Simulation summary

[r2SCAN with half a core hole] InGaZnO4 (amorphous), O atom (neighbours Ga at 1.84 Å (which has 4 O), Ga at 2.09 Å (5 O), Zn at 2.25 Å (5 O), In at 2.25 Å (6 O)), undefected host, quenched structure no. 1, broadening width 1 eV, energies corrected to reproduce the experimental peak in ZnO (remark: not checked against measurements; a learned potential made the glass): O K-edge absorption intensity at the top of peak 1 of 2 (as a cross section) = 1.02 Mb, O K-edge XAS intensity at the top of peak 2 of 2 (as a cross section) = 1.17 Mb